Relaxed structures from a DFT study of interstitial C near the interface of nitrided SiO2 on 4H-SiC(11-20)

They can include metastable forms and reference structures, such as a clean host or a free molecule. Learned potentials proposed many of the starting structures, and made any amorphous part.

A periodic cell (C69H4N12O60Si107, charge -2), relaxed in r2SCAN:
252
Lattice="10.6618 0 0 0 10.0772 0 0.2082 1.0451 27.3764" pbc="T T T"
C 2.759 2.154 0.529
Si 2.664 0.194 0.584
Si 0.972 2.896 0.595
Si 8.043 0.416 0.737
N 0.918 4.666 0.717
Si 4.652 5.306 0.74
Si 9.984 5.404 0.662
Si 6.246 7.834 0.705
Si 0.949 7.878 0.716
C 6.335 9.706 0.691
Si 6.31 2.87 0.773
N 1.026 9.643 0.805
N 7.893 2.167 0.89
N 6.274 4.625 0.865
N 4.672 7.059 0.856
N 10.033 7.159 0.869
Si 0.1 0.28 2.145
C 0.071 2.158 2.093
C 8.992 4.688 2.106
Si 1.86 5.289 2.08
C 1.911 7.177 2.113
C 7.254 7.188 2.131
C 3.649 9.679 2.1
C 8.995 9.717 2.145
Si 5.407 0.281 2.196
C 5.384 2.166 2.226
Si 3.619 2.772 2.184
Si 8.952 2.802 2.17
C 3.637 4.668 2.156
Si 7.231 5.299 2.181
Si 3.684 7.769 2.169
Si 9.022 7.812 2.182
C 1 4.648 3.586
Si 2.744 0.243 3.696
Si 8.105 0.262 3.738
C 2.728 2.137 3.694
C 8.102 2.161 3.737
Si 0.957 2.772 3.703
C 6.356 4.673 3.723
Si 4.581 5.289 3.709
Si 9.9 5.306 3.749
C 4.583 7.194 3.71
C 9.877 7.208 3.747
Si 6.343 7.814 3.717
Si 1 7.869 3.663
C 0.954 9.743 3.688
C 6.32 9.71 3.717
Si 6.313 2.783 3.757
Si 2.008 5.435 4.953
C 1.978 7.324 5.059
C 3.69 4.643 5.197
Si 3.684 7.865 5.228
C 3.659 9.735 5.242
Si 0.095 0.22 5.295
Si 5.423 0.269 5.269
C 0.08 2.136 5.258
C 5.41 2.156 5.276
Si 3.614 2.764 5.258
Si 8.975 2.77 5.296
C 8.974 4.647 5.272
Si 7.197 5.286 5.293
C 7.184 7.183 5.268
Si 8.97 7.8 5.314
C 8.961 9.693 5.279
C 1.085 5.502 6.377
Si 0.982 7.382 6.742
C 2.723 2.12 6.802
C 8.055 2.139 6.831
Si 6.278 2.774 6.825
C 6.256 4.662 6.823
Si 4.457 5.29 6.798
C 4.48 7.187 6.81
Si 6.268 7.795 6.816
C 0.953 9.624 6.817
C 6.28 9.689 6.813
Si 2.698 10.287 6.801
Si 8.064 10.317 6.827
Si 0.907 2.663 6.889
Si 9.816 5.27 6.861
C 9.741 7.175 6.874
C 0.71 4.396 7.274
Si 5.37 10.313 8.346
C 10.674 2.04 8.423
C 5.369 2.132 8.356
Si 3.581 2.754 8.351
Si 8.924 2.756 8.389
C 3.577 4.637 8.354
C 8.838 4.64 8.423
Si 7.108 5.275 8.39
C 1.827 7.135 8.447
C 7.12 7.168 8.373
Si 3.569 7.781 8.368
Si 8.903 7.794 8.378
C 3.594 9.675 8.362
C 8.915 9.672 8.383
Si 10.716 10.24 8.362
Si 1.779 5.23 8.466
C 2.688 2.122 9.919
C 8.009 2.124 9.937
Si 0.898 2.734 9.929
Si 6.236 2.756 9.899
C 6.208 4.641 9.93
Si 4.446 5.27 9.903
Si 9.784 5.255 9.926
C 4.475 7.167 9.924
C 9.806 7.157 9.92
Si 0.931 7.775 9.921
Si 6.246 7.79 9.897
C 6.251 9.68 9.895
Si 2.695 10.299 9.904
Si 8.033 10.311 9.908
C 0.898 4.617 10.04
C 0.926 9.656 9.954
C 5.348 2.135 11.441
Si 7.109 5.271 11.449
C 7.144 7.169 11.437
Si 8.936 7.781 11.44
Si 5.367 10.311 11.416
C 10.671 2.109 11.483
Si 8.889 2.734 11.478
Si 3.558 2.755 11.458
C 3.577 4.645 11.467
C 8.88 4.626 11.489
Si 1.788 5.25 11.506
C 1.814 7.156 11.473
Si 3.59 7.783 11.457
C 3.581 9.683 11.471
C 8.911 9.675 11.465
Si 10.689 10.292 11.484
Si 0.854 2.709 13.039
Si 6.218 2.759 12.988
C 6.228 4.648 13.043
Si 4.444 5.276 13.013
Si 9.808 5.266 12.986
C 4.52 7.159 13.037
C 9.856 7.155 12.993
Si 0.965 7.773 13.007
Si 6.285 7.783 12.984
C 6.262 9.679 12.968
Si 2.675 10.323 13.012
Si 8.04 10.284 13.02
C 2.631 2.131 13.06
C 7.984 2.111 13.068
C 0.893 4.609 13.059
C 0.921 9.662 13.107
N 5.192 2.132 14.277
N 1.98 7.098 14.298
N 7.285 7.128 14.301
N 10.54 1.991 14.367
N 3.461 4.616 14.351
N 8.975 9.566 14.377
Si 5.315 10.447 14.373
Si 3.61 2.862 14.473
Si 1.845 5.361 14.462
Si 7.206 5.369 14.475
Si 3.561 7.809 14.49
Si 8.901 7.803 14.453
C 3.623 9.675 14.499
Si 8.953 2.749 14.557
C 8.959 4.654 14.581
Si 10.564 10.317 14.572
H 3.109 10.035 15.4
O 6.315 10.121 15.6
H 8.375 2.26 15.832
O 6.433 4.926 15.835
O 0.884 5.162 15.798
O 9.593 7.102 15.785
Si 9.937 5.491 15.936
O 4.176 7.317 15.925
O 3.125 2.509 16.019
O 0.411 9.892 16.105
O 4.13 4.684 17.164
Si 5.715 5.048 17.247
Si 6.38 10.015 17.171
Si 3.315 3.316 17.419
O 9.491 5.042 17.437
Si 4.625 7.594 17.44
O 7.766 9.341 17.596
O 5.134 9.112 17.657
Si 0.511 9.98 17.723
O 6.398 1.402 17.811
O 5.816 6.559 17.805
O 1.881 3.582 18.089
O 0.357 1.448 18.154
O 6.382 3.999 18.277
O 1.942 9.463 18.282
O 4.198 2.498 18.525
O 3.404 7.346 18.476
O 10.072 9.146 18.596
Si 5.805 2.563 18.731
Si 0.932 2.668 19.023
Si 9.857 5.026 19.001
Si 8.514 9.284 19.016
O 0.412 6.065 19.308
Si 2.733 8.528 19.343
O 10.321 3.551 19.479
O 7.875 8.025 19.803
O 8.611 5.492 19.939
O 8.251 10.591 19.951
O 3.934 9.331 20.066
O 6.282 2.333 20.245
O 1.83 2.167 20.268
O 1.772 7.93 20.505
Si 0.648 6.804 20.734
Si 8.426 6.874 20.782
Si 7.197 1.211 20.971
O 9.893 7.421 21.235
Si 4.554 9.778 21.483
O 6.138 10.152 21.468
Si 2.355 1.855 21.747
O 3.733 1.033 21.861
O 1.037 5.719 21.876
O 7.458 6.643 22.041
O 8.06 1.967 22.116
O 1.153 1.026 22.454
O 4.312 8.564 22.518
O 2.677 3.19 22.608
O 9.713 4.102 22.626
O 7.029 4.226 22.928
Si 8.35 3.28 23.033
Si 0.198 5.157 23.15
Si 6.846 5.799 23.299
O 5.308 6.303 23.55
Si 4.949 7.882 23.838
O 10.169 6.356 23.946
O 6.398 8.541 24.041
Si 1.046 10.875 24.055
Si 2.356 3.42 24.185
O 1.247 4.578 24.221
O 1.988 9.639 24.441
O 10.168 10.725 24.443
O 8.62 2.797 24.557
O 7.692 5.99 24.668
O 1.666 2.095 24.798
O 8.899 8.27 24.975
O 7.587 10.539 24.955
O 3.651 3.76 25.061
Si 9.104 6.673 25.104
O 4.016 8.228 25.116
Si 8.919 1.34 25.192
Si 7.452 8.953 25.171
Si 2.868 9.207 25.735
Si 4.09 4.012 26.606
O 9.537 6.151 26.558
O 6.963 8.429 26.602
O 3.419 10.511 26.58
H 0.449 3.586 26.738
O 1.841 8.419 26.691
O 9.18 1.312 26.768
O 5.642 3.488 26.808
O 4.183 5.644 26.79
H 6.002 11.1 27.179

A periodic cell (C69H4N12O60Si107, charge -2), relaxed in r2SCAN:
252
Lattice="10.6618 0 0 0 10.0772 0 0.2082 1.0451 27.3764" pbc="T T T"
Si 2.627 0.175 0.61
C 2.717 2.133 0.558
Si 8.012 0.406 0.737
Si 0.941 2.885 0.652
Si 9.951 5.391 0.7
Si 6.191 7.82 0.712
C 6.299 9.694 0.693
Si 6.264 2.858 0.78
Si 4.58 5.288 0.772
Si 0.927 7.843 0.778
N 0.998 9.609 0.842
N 7.854 2.157 0.895
N 0.873 4.647 0.85
N 6.211 4.612 0.87
N 4.614 7.044 0.88
N 10.001 7.144 0.889
C 0.04 2.128 2.134
C 8.937 4.678 2.12
C 7.205 7.176 2.134
C 3.612 9.661 2.119
Si 0.075 0.242 2.185
Si 5.367 0.27 2.198
C 5.341 2.151 2.232
Si 3.576 2.752 2.212
Si 8.914 2.791 2.178
C 3.571 4.645 2.2
Si 1.806 5.27 2.224
Si 7.169 5.288 2.183
C 1.863 7.152 2.204
Si 3.632 7.752 2.202
Si 8.98 7.802 2.19
C 8.96 9.705 2.151
Si 2.716 0.217 3.725
Si 8.061 0.276 3.724
C 2.696 2.118 3.729
C 8.061 2.167 3.733
Si 0.917 2.755 3.749
C 6.269 4.664 3.705
Si 4.505 5.277 3.736
C 4.52 7.177 3.73
Si 6.275 7.808 3.711
C 0.937 9.686 3.739
C 6.282 9.702 3.712
Si 6.272 2.779 3.755
C 0.924 4.635 3.764
Si 9.818 5.297 3.777
C 9.82 7.199 3.764
Si 0.97 7.792 3.773
C 3.676 4.643 5.242
C 8.821 4.641 5.233
Si 7.095 5.285 5.249
C 1.917 7.177 5.225
C 7.119 7.184 5.243
Si 0.065 0.211 5.312
Si 5.396 0.248 5.271
C 0.043 2.122 5.283
C 5.4 2.138 5.279
Si 3.614 2.758 5.284
Si 8.933 2.768 5.294
Si 1.848 5.266 5.302
Si 3.634 7.803 5.272
Si 8.871 7.866 5.261
C 3.635 9.679 5.253
C 8.918 9.733 5.251
C 0.505 5.505 6.728
C 2.789 2.041 6.825
C 8.044 2.142 6.828
Si 1.022 2.654 6.825
Si 6.275 2.771 6.822
C 6.265 4.658 6.826
Si 4.495 5.27 6.822
Si 9.474 5.44 6.797
C 4.499 7.173 6.827
C 9.588 7.327 6.816
Si 0.868 7.395 6.812
Si 6.261 7.797 6.811
C 0.939 9.62 6.828
C 6.278 9.687 6.812
Si 2.714 10.244 6.815
Si 8.05 10.332 6.817
C 1.448 4.38 6.862
Si 0.064 10.282 8.342
Si 5.393 10.319 8.349
C 5.407 2.131 8.366
C 10.708 2.109 8.361
Si 3.63 2.751 8.36
Si 8.939 2.762 8.357
C 3.716 4.634 8.423
C 8.851 4.641 8.382
Si 1.928 5.234 8.377
Si 7.112 5.282 8.39
C 1.905 7.139 8.406
C 7.119 7.179 8.377
Si 3.624 7.791 8.375
Si 8.872 7.86 8.372
C 3.63 9.67 8.372
C 8.919 9.727 8.383
Si 9.83 5.287 9.848
C 2.719 2.128 9.913
C 8.049 2.148 9.925
Si 0.935 2.748 9.878
Si 6.277 2.768 9.898
C 0.937 4.632 9.884
C 6.281 4.649 9.948
Si 4.533 5.279 9.929
C 4.519 7.173 9.936
C 9.835 7.182 9.87
Si 0.973 7.78 9.867
Si 6.272 7.805 9.903
C 0.952 9.671 9.922
C 6.28 9.694 9.896
Si 2.725 10.306 9.895
Si 8.054 10.342 9.908
C 5.383 2.147 11.434
C 10.713 2.124 11.442
Si 3.593 2.764 11.447
C 8.946 4.648 11.444
Si 1.828 5.263 11.412
Si 7.175 5.287 11.443
C 1.844 7.169 11.428
C 7.19 7.184 11.43
Si 3.624 7.795 11.448
Si 8.976 7.799 11.412
C 8.946 9.692 11.448
Si 5.396 10.324 11.411
Si 8.933 2.756 11.454
C 3.616 4.654 11.454
C 3.611 9.693 11.464
Si 10.725 10.305 11.458
Si 9.855 5.284 12.944
C 2.668 2.14 13.045
C 8.024 2.127 13.045
Si 0.895 2.719 12.999
Si 6.255 2.772 12.978
C 0.937 4.622 12.98
C 6.272 4.661 13.029
Si 4.483 5.287 12.997
C 4.559 7.17 13.028
C 9.894 7.17 12.962
Si 1.001 7.784 12.97
Si 6.326 7.796 12.974
C 6.298 9.693 12.96
Si 2.708 10.334 12.999
Si 8.077 10.299 13.003
C 0.955 9.673 13.083
N 10.581 2.005 14.331
N 5.229 2.144 14.269
N 3.499 4.624 14.33
N 2.016 7.105 14.255
N 7.327 7.141 14.29
Si 1.887 5.367 14.404
Si 8.943 7.816 14.429
N 9.012 9.58 14.358
Si 5.349 10.457 14.364
Si 8.996 2.764 14.529
Si 3.644 2.871 14.46
C 9.003 4.668 14.545
Si 7.248 5.381 14.46
Si 3.592 7.819 14.476
C 3.654 9.685 14.487
Si 10.601 10.329 14.55
H 3.142 10.043 15.39
O 6.341 10.121 15.594
O 0.925 5.151 15.735
H 8.423 2.279 15.808
O 6.479 4.939 15.824
O 9.648 7.111 15.754
Si 9.985 5.499 15.901
O 4.184 7.326 15.92
O 3.149 2.518 16.003
O 0.44 9.905 16.088
O 4.159 4.686 17.143
Si 5.743 5.054 17.23
Si 6.396 10.017 17.166
Si 3.338 3.322 17.406
O 9.548 5.058 17.408
Si 4.639 7.598 17.435
O 7.78 9.341 17.593
O 5.148 9.117 17.651
Si 0.529 9.982 17.709
O 6.418 1.406 17.801
O 5.836 6.564 17.79
O 0.385 1.451 18.139
O 1.907 3.582 18.089
O 6.407 4.001 18.26
O 1.954 9.45 18.273
O 4.219 2.504 18.512
O 3.427 7.346 18.479
O 10.085 9.155 18.584
Si 5.826 2.568 18.719
Si 0.95 2.668 19.017
Si 9.882 5.033 18.981
Si 8.529 9.289 19.013
O 0.439 6.059 19.315
Si 2.744 8.524 19.343
O 10.334 3.553 19.457
O 7.888 8.031 19.801
O 8.626 5.501 19.907
O 8.264 10.595 19.95
O 3.935 9.339 20.068
O 6.298 2.339 20.233
O 1.821 2.159 20.279
O 1.785 7.924 20.507
Si 0.661 6.799 20.742
Si 8.434 6.871 20.771
Si 7.204 1.214 20.967
O 9.9 7.416 21.23
Si 4.557 9.789 21.485
O 6.143 10.157 21.461
Si 2.347 1.841 21.759
O 3.746 1.05 21.86
O 1.035 5.722 21.897
O 7.463 6.63 22.029
O 8.058 1.974 22.117
O 1.17 0.975 22.467
O 4.304 8.581 22.526
O 2.637 3.177 22.628
O 9.688 4.123 22.639
O 7.008 4.229 22.934
Si 8.331 3.287 23.041
Si 0.181 5.167 23.167
Si 6.842 5.806 23.298
O 5.303 6.311 23.547
Si 4.936 7.889 23.845
O 10.169 6.379 23.962
O 6.391 8.538 24.042
Si 1.017 10.847 24.07
Si 2.315 3.402 24.205
O 1.209 4.563 24.243
O 10.126 10.726 24.42
O 1.918 9.598 24.507
O 8.591 2.797 24.565
O 7.694 5.992 24.665
O 1.629 2.072 24.81
O 8.88 8.272 25.026
O 7.555 10.536 24.974
O 3.606 3.742 25.085
Si 9.1 6.675 25.126
O 3.997 8.231 25.122
Si 8.89 1.338 25.195
Si 7.425 8.949 25.192
Si 2.842 9.183 25.778
Si 4.04 3.993 26.631
O 9.547 6.137 26.574
O 6.898 8.415 26.605
O 3.385 10.504 26.601
O 9.159 1.309 26.771
O 5.595 3.475 26.817
H 0.414 3.623 26.784
O 4.113 5.624 26.823
O 1.863 8.379 26.773
H 5.967 11.091 27.182

A periodic cell (C69H4N12O60Si107, charge +2), relaxed in HSE06:
252
Lattice="10.6618 0 0 0 10.0772 0 0.2082 1.0451 27.3764" pbc="T T T"
Si 2.642 0.16 0.576
C 2.734 2.121 0.552
Si 0.959 2.862 0.597
Si 8.021 0.398 0.708
Si 9.954 5.382 0.653
Si 0.944 7.84 0.748
Si 6.21 7.812 0.696
C 6.31 9.685 0.698
Si 6.274 2.846 0.771
N 0.879 4.628 0.807
Si 4.61 5.278 0.753
N 1.015 9.596 0.848
N 7.855 2.144 0.92
N 6.225 4.596 0.898
N 4.644 7.024 0.913
N 10.026 7.126 0.907
Si 0.079 0.227 2.144
C 0.048 2.115 2.108
C 8.951 4.663 2.121
Si 1.833 5.267 2.115
C 7.216 7.166 2.149
C 3.626 9.65 2.12
Si 5.383 0.257 2.185
C 5.353 2.139 2.241
Si 3.591 2.731 2.174
Si 8.92 2.771 2.161
C 3.594 4.632 2.2
Si 7.185 5.281 2.175
C 1.885 7.141 2.205
Si 3.659 7.746 2.188
Si 8.987 7.795 2.164
C 8.968 9.695 2.15
Si 2.731 0.202 3.689
Si 8.072 0.249 3.711
C 2.702 2.106 3.715
C 8.075 2.153 3.746
Si 0.927 2.72 3.67
Si 6.284 2.755 3.743
C 0.932 4.626 3.667
C 6.313 4.65 3.741
Si 4.546 5.27 3.708
Si 9.822 5.293 3.705
Si 0.959 7.785 3.722
Si 6.308 7.797 3.713
C 0.949 9.667 3.723
C 6.294 9.687 3.72
C 4.528 7.165 3.757
C 9.834 7.184 3.75
Si 1.982 5.305 5.007
C 10.695 2.076 5.219
Si 3.629 2.721 5.242
C 3.627 9.669 5.249
Si 0.049 10.26 5.242
Si 5.411 0.231 5.26
C 5.4 2.126 5.279
Si 8.931 2.749 5.288
C 3.673 4.625 5.252
C 8.949 4.654 5.285
Si 7.143 5.284 5.277
C 1.848 7.146 5.277
C 7.169 7.175 5.274
Si 3.643 7.791 5.277
Si 8.928 7.82 5.258
C 8.932 9.69 5.268
C 1.201 4.264 6.38
C 2.776 2.078 6.81
C 8.048 2.142 6.827
Si 0.974 2.417 6.758
Si 6.265 2.761 6.822
C 6.264 4.655 6.831
Si 4.493 5.292 6.824
C 4.5 7.179 6.832
C 9.798 7.237 6.825
Si 0.951 7.789 6.823
Si 6.281 7.805 6.815
C 0.954 9.684 6.818
C 6.279 9.691 6.813
Si 2.765 10.262 6.81
Si 8.052 10.323 6.816
Si 9.552 5.408 6.87
C 0.684 4.991 7.266
C 10.721 2.139 8.345
C 5.381 2.15 8.356
Si 3.605 2.75 8.382
Si 8.922 2.754 8.369
C 3.588 4.656 8.365
C 8.88 4.652 8.408
Si 7.106 5.292 8.395
C 1.852 7.235 8.388
C 7.159 7.183 8.355
Si 3.646 7.823 8.383
Si 8.923 7.833 8.389
C 3.624 9.694 8.37
C 8.936 9.708 8.365
Si 5.399 10.331 8.357
Si 10.714 10.3 8.392
Si 1.917 5.407 8.636
C 2.712 2.142 9.915
C 8.044 2.149 9.912
Si 0.939 2.751 9.921
Si 6.261 2.767 9.904
C 6.254 4.655 9.92
Si 4.5 5.289 9.934
Si 9.797 5.298 9.946
C 4.508 7.183 9.915
C 9.834 7.188 9.894
Si 0.941 7.832 9.935
Si 6.284 7.815 9.904
C 0.944 9.707 9.935
C 6.278 9.701 9.885
Si 2.727 10.323 9.924
Si 8.052 10.334 9.919
C 0.918 4.648 9.974
C 10.698 2.142 11.44
C 5.377 2.156 11.423
C 3.606 4.665 11.449
C 1.845 7.184 11.427
C 7.175 7.193 11.419
Si 8.958 7.814 11.448
C 8.938 9.704 11.446
Si 5.397 10.333 11.428
Si 3.589 2.77 11.477
Si 8.913 2.757 11.479
C 8.911 4.653 11.465
Si 1.827 5.279 11.511
Si 7.139 5.299 11.466
Si 3.629 7.81 11.471
C 3.609 9.705 11.458
Si 10.711 10.324 11.501
C 8.014 2.138 13.041
C 2.66 2.155 13.041
Si 0.883 2.728 13.027
Si 6.245 2.781 12.989
C 0.916 4.631 13.011
C 6.257 4.671 13.025
Si 4.476 5.301 13.021
Si 9.832 5.296 12.988
C 4.55 7.183 13.018
C 9.886 7.182 12.96
Si 0.99 7.803 12.993
Si 6.315 7.809 12.986
C 6.291 9.702 12.954
Si 2.702 10.348 13.016
Si 8.066 10.31 13.025
C 0.946 9.69 13.081
N 5.213 2.149 14.245
N 2.015 7.114 14.234
N 10.561 2.01 14.315
N 3.479 4.634 14.311
N 7.323 7.145 14.265
N 9.008 9.587 14.342
Si 1.876 5.386 14.442
Si 8.928 7.828 14.446
Si 5.344 10.467 14.383
Si 8.985 2.778 14.548
Si 3.639 2.884 14.485
Si 7.234 5.391 14.484
Si 3.586 7.835 14.492
C 3.646 9.699 14.482
C 8.99 4.68 14.557
Si 10.593 10.339 14.582
H 3.139 10.054 15.389
O 6.348 10.126 15.582
O 0.907 5.179 15.743
O 9.637 7.122 15.742
H 8.403 2.272 15.805
O 6.444 4.945 15.808
Si 9.969 5.517 15.939
O 4.177 7.322 15.901
O 3.145 2.529 15.999
O 0.441 9.905 16.079
O 4.147 4.68 17.117
Si 5.724 5.054 17.24
Si 6.38 10.02 17.172
Si 3.331 3.324 17.428
O 9.522 5.071 17.416
Si 4.622 7.599 17.434
O 5.112 9.126 17.6
O 7.749 9.331 17.599
Si 0.525 9.974 17.725
O 6.395 1.42 17.763
O 5.824 6.57 17.764
O 0.39 1.447 18.11
O 1.892 3.574 18.076
O 6.401 4.001 18.244
O 1.941 9.428 18.272
O 3.402 7.332 18.447
O 4.219 2.51 18.512
O 10.06 9.153 18.553
Si 5.826 2.569 18.718
Si 0.931 2.662 19.009
Si 9.86 5.021 18.999
Si 8.514 9.282 19.016
O 0.423 6.032 19.325
Si 2.731 8.496 19.344
O 10.303 3.53 19.426
O 7.893 8.019 19.8
O 8.604 5.488 19.91
O 8.256 10.588 19.943
O 3.942 9.286 20.056
O 6.308 2.331 20.219
O 1.793 2.158 20.271
O 1.776 7.896 20.502
Si 0.654 6.775 20.749
Si 8.428 6.86 20.772
Si 7.2 1.204 20.962
O 9.895 7.384 21.243
O 6.136 10.15 21.448
Si 4.556 9.771 21.462
Si 2.346 1.826 21.733
O 3.731 1.026 21.816
O 1.035 5.699 21.902
O 7.457 6.622 22.031
O 8.048 1.956 22.122
O 1.174 0.969 22.466
O 4.304 8.588 22.535
O 2.658 3.154 22.612
O 9.681 4.105 22.657
O 7.001 4.213 22.943
Si 8.321 3.27 23.032
Si 0.186 5.138 23.162
Si 6.835 5.789 23.28
O 5.303 6.304 23.553
Si 4.942 7.878 23.825
O 10.195 6.344 23.992
O 6.391 8.53 24.062
Si 1.026 10.839 24.055
Si 2.325 3.376 24.171
O 1.212 4.523 24.241
O 10.143 10.717 24.445
O 1.899 9.578 24.524
O 8.574 2.776 24.565
O 7.685 5.982 24.661
O 1.668 2.044 24.811
O 7.567 10.511 25.043
O 3.609 3.731 25.079
Si 9.092 6.648 25.098
O 4.012 8.215 25.128
O 8.892 8.248 25.051
Si 8.898 1.329 25.18
Si 7.439 8.922 25.187
Si 2.854 9.161 25.744
Si 4.059 3.983 26.593
O 9.513 6.12 26.582
O 6.923 8.388 26.625
O 3.398 10.471 26.614
O 9.179 1.329 26.776
O 5.605 3.463 26.832
H 0.418 3.584 26.751
O 4.128 5.607 26.84
O 1.903 8.36 26.792
H 5.983 11.072 27.18
